First-principles data

According to vdW-DF2, MeOH adsorbed on bare NiSi(010), in the setting Pnma, whose b is the shortest axis (molecular adsorption, coverage 0.89 nm⁻²) (remark: the thin slab distorts; the surface is metastable, as it has a lower form) has a shortest bond from adsorbate O to surface Si of 1.98 Å. According to rev-vdW-DF2, OSiO on Si-terminated RhSi(011) (MnP prototype, axes b < a < c) has a shortest bond from adsorbate O to surface Si of 1.72 Å, a shortest bond from adsorbate Si to surface Rh of 2.29 Å, a shortest bond from adsorbate Si to surface Si of 2.53 Å and a longest O-Si bond length within the adsorbate of 1.67 Å. At the rev-vdW-DF2 level, SiI2OH* on the Si-terminated hexagonal MoSi2(10-11) surface shows a shortest bond from adsorbate O to surface Si of 1.88 Å, a shortest bond from adsorbate Si to surface Mo of 2.46 Å, a shortest bond from adsorbate Si to surface Si of 2.77 Å, a O-H bond length within the adsorbate of 0.98 Å, a O-Si bond length within the adsorbate of 1.85 Å and a longest Si-I bond length within the adsorbate of 2.61 Å. According to rev-vdW-DF2, SiMe3(OH) adsorbed on bare CoSi2(111), ending in a Si-Co-Si trilayer (molecular adsorption, coverage 0.91 nm⁻²) has a shortest bond from adsorbate O to surface Si of 1.91 Å. At the rev-vdW-DF2 level, SiI2OC(CH3)(CHC(CH3)(O)) on a PtSi(011) surface with an outermost Si layer (Miller indices for b < a < c) shows a shortest bond from adsorbate O to surface Si of 1.68 Å, a shortest bond from adsorbate C to surface Si of 1.97 Å, a shortest bond from adsorbate Si to surface Pt of 2.35 Å, a shortest bond from adsorbate I to surface Si of 2.63 Å, a longest C-C bond length within the adsorbate of 1.53 Å and a longest C-O bond length within the adsorbate of 1.46 Å.